DFT results

one Pd adatom on unpassivated Si(100) with buckled Si–Si dimers in a p(2×2) arrangement by rev-vdW-DF2 (remark: the same calculation in r2SCAN+rVV10 missed its lab check on barriers) => lowest hopping diffusion barrier 0.441 eV, hopping diffusion barrier along the second easiest direction 0.527 eV
single Ag adatom on monolayer WSe2 by DFT-PBEsol (remark: the same calculation in r2SCAN+rVV10 missed its lab check on barriers) => lowest hopping diffusion barrier 0.076 eV
lone ruthenium adatom on a pseudomorphic Pd monolayer film on Mo(110) by RPBE (remark: not checked against measurements; the added element's arrangement is assumed) => lowest hopping diffusion barrier 0.416 eV, exchange diffusion barrier with a surface atom 1.017 eV
adsorbed C monomer on clean α-Al2O3(0001) by r2SCAN+rVV10 (remark: this method missed its lab check on barriers) => lowest hopping diffusion barrier 1.469 eV
one adsorbed Rh atom on the bare (100) surface of MgO by DFT-PBEsol (remark: the same calculation in r2SCAN+rVV10 missed its lab check on barriers) => lowest hopping diffusion barrier 0.128 eV
isolated Rh adatom on Rh(111) with 0.25 ML of Ag substituted into the surface layer by RPBE (remark: not checked against measurements; functionals disagree on its spin; the added element's arrangement is assumed) => lowest hopping diffusion barrier 0.905 eV, exchange diffusion barrier with a surface atom 1.212 eV
single Si atom adsorbed on the pristine β-Mo2N(001) surface by RPBE (remark: the same calculation in r2SCAN+rVV10 missed its lab check on barriers) => lowest hopping diffusion barrier 1.398 eV
single Mo adatom on the Cu_0.75Ni_0.25 top layer of Cu(111) by r2SCAN+rVV10 (remark: not checked against measurements; the added element's arrangement is assumed) => lowest hopping diffusion barrier 0.381 eV
chlorine adatom on cobalt (0001) by RPBE (remark: the same calculation in r2SCAN+rVV10 missed its lab check on barriers) => lowest hopping diffusion barrier 0.144 eV
a single W adatom on Ir(100) by RPBE (remark: the same calculation in r2SCAN+rVV10 missed its lab check on barriers) => lowest hopping diffusion barrier 1.580 eV, exchange diffusion barrier with a surface atom 0.847 eV
iridium adatom on tungsten (211) by r2SCAN+rVV10 (remark: this method missed its lab check on barriers; the program warned about an electronic state; the slab's magnetism may be an artefact) => lowest hopping diffusion barrier 0.712 eV, hopping diffusion barrier along the second easiest direction 1.525 eV, exchange diffusion barrier with a surface atom 1.855 eV
a single W adatom on TiN(111), with a full layer of O in the places of the next N by RPBE (remark: the same calculation in r2SCAN+rVV10 missed its lab check on barriers; an idealized termination) => lowest hopping diffusion barrier 1.285 eV
a single Mo adatom on Ru(0001) with Co in a quarter of its top layer by RPBE (remark: not checked against measurements; the added element's arrangement is assumed) => lowest hopping diffusion barrier 0.626 eV
a single W adatom on monolayer MoS2 by DFT-PBEsol (remark: the same calculation in r2SCAN+rVV10 missed its lab check on barriers; the adatom is metastable, as it's lower once it enters or rearranges the surface; it may sink or react before it hops; assumes that the spin changes freely along the path) => lowest hopping diffusion barrier 0.916 eV
single Mn adatom on θ-TaN(0001), with a full layer of NH in the places of the next N by rev-vdW-DF2 (remark: the same calculation in r2SCAN+rVV10 missed its lab check on barriers; an idealized termination) => lowest hopping diffusion barrier 0.852 eV
ruthenium adatom on vanadium (110) by DFT-PBEsol (remark: the same calculation in r2SCAN+rVV10 missed its lab check on barriers) => lowest hopping diffusion barrier 0.363 eV
fluorine adatom on nickel (111) by RPBE (remark: the same calculation in r2SCAN+rVV10 missed its lab check on barriers) => lowest hopping diffusion barrier 0.110 eV
lone Ru adatom on a single pseudomorphic Ru layer supported on Ta(110) by r2SCAN+rVV10 (remark: not checked against measurements; the adatom is partly embedded, or the surface buckles under it; the slab's magnetism may be an artefact; the clean slab's structure differs between functionals; the added element's arrangement is assumed) => lowest hopping diffusion barrier 0.492 eV
single H atom adsorbed on the pristine β-Si3N4(0001) surface by DFT-PBEsol (remark: the same calculation in r2SCAN+rVV10 missed its lab check on barriers; the surface is metastable, as it has a lower form) => lowest hopping diffusion barrier 2.148 eV
a single Ag adatom on Ag(100) by DFT-PBEsol (remark: the same calculation in r2SCAN+rVV10 missed its lab check on barriers) => lowest hopping diffusion barrier 0.564 eV, exchange diffusion barrier with a surface atom 0.753 eV
a single Au adatom on bare NiSi(010), in the setting Pnma, whose b is the shortest axis by rev-vdW-DF2 (remark: the same calculation in r2SCAN+rVV10 missed its lab check on barriers; the thin slab distorts; the surface is metastable, as it has a lower form) => lowest hopping diffusion barrier 0.146 eV, hopping diffusion barrier along the second easiest direction 1.120 eV